DFT results

The etch step NF3(g) → F (on 1 Ga) + NF2 (on 1 Sb) (NF3 breaking its N-F bond) on bare GaSb(110) slab (1.58 nm² cell) was studied in r2SCAN+rVV10, where its scissile F–N bond length in the transition structure equals 1.58 Å and its transition-state imaginary frequency ν‡ (lower limit) equals 312 cm-1.